Simulation summary

Within HSE06, a neutral missing Te atom (next to 1 Cu and 2 Pt) in monoclinic CuPtTe4 (P2/m) (48-atom supercell, elemental reference states) (remark: doubtful: it includes the strain energy of another functional's geometry) is found to have a formation energy of 0.87 eV.
hexagonal C2InSZr4 (P-6m2) was studied in MS-PBEl, where its density of states within about 0.2 eV of the Fermi level equals 0.229 states/eV per atom.
Within mBEEF, a neutral Fe interstitial in ZrFe3Ge2 (P63/mmc) (36-atom cell) is found to have a density of states within about 0.4 eV of the Fermi level of 0.584 states/eV per atom, a spin polarisation near the Fermi level of -9.81 %, a net spin moment of the cell of 34.03 μB and a largest spin moment on one atom of 2.788 μB.
tetragonal Co2Cu2MoNb3 (P4mm) was studied in HISS, where its theoretical band gap equals 0.00 eV.